First-principles data

| compound | system | functional | remark | result |
|---|---|---|---|---|
| a-InGaO (In:Ga = 1:5) | O atom (bonded to 1 In and 2 Ga; 3.75 Å from the defect) at an O vacancy (charge 0; the missing O was bonded to 1 In and 2 Ga; nearest metals Ga at 1.3 Å, Ga at 1.8 Å, In at 2.4 Å, Ga at 3.3 Å and Ga at 3.6 Å) | r²SCAN | not checked against measurements; a learned potential made the glass; with the core hole its sign may differ | initial-state O 1s binding-energy shift (relative to its element's mean in the defect-free film) 0.07 eV; initial-state O 1s binding-energy shift (relative to the same atom without the defect) 0.00 eV |
| vacancy-compensated Sc-doped Hf0.5Zr0.5O2 in the antipolar Pbca structure, 12.5% Sc on cation sites, 3.12% V_O on O sites | 0% biaxial strain relative to the polar phase's (111) plane, lowest-energy orientation for this phase, one Hf14Zr14Sc4O62 SQS cell | r2SCAN+rVV10 | - | effective coordination number of O 3.4; mean bond length of O 2.134 Å |